Calculations on Mo3Cr3Ge2 (space group R32) with PET-OMat-S (machine-learned potential) yield an enthalpy of formation of -0.1 eV per atom. Calculations on AgCo₈ (space group I4/mmm, no. 139) with PBEsol yield an enthalpy of formation of 0.2 eV per atom. Calculations on Fe₄SiGe₃ (space group Im3̄m, no. 229) with RPA@PBEsol (remark: doubtful: it includes the strain energy of another functional's geometry) yield an enthalpy of formation of 0.0 eV per atom. Calculations on BaAgIn6 (space group P4/mmm) with BEEF-vdW yield an enthalpy of formation of -0.2 eV per atom. With LDA, we obtain for Sc₄AgNi₂Mg (space group R3̄m, no. 166) (remark: doubtful: it includes the strain energy of another functional's geometry) an enthalpy of formation of -0.2 eV per atom. Calculations on BaHfV₂O₈ (space group P3̄m1, no. 164) with HSE06 yield an enthalpy of formation of -3.0 eV per atom. With HSE06, we obtain for URuGa5 (space group P4/mmm) (remark: not the ground state; doubtful: it includes the strain energy of another functional's geometry) an enthalpy of formation of -0.5 eV per atom. Calculations on Ni₃Co₄Ga (space group P4/mmm, no. 123) with PBEsol yield an enthalpy of formation of -0.1 eV per atom. With r2SCAN+D3(BJ), we obtain for Hf3S2SeTe3 (space group R3) an enthalpy of formation of -1.4 eV per atom. With r2SCAN, we obtain for SnGeO4 (space group Cm) an enthalpy of formation of -1.7 eV per atom. Calculations on SrCd₅Se₆ (space group C2/m, no. 12) with HSE06 yield an enthalpy of formation of -0.9 eV per atom. Calculations on AuSnSb (space group P4̄3m, no. 215) with MS0 yield an enthalpy of formation of -0.1 eV per atom.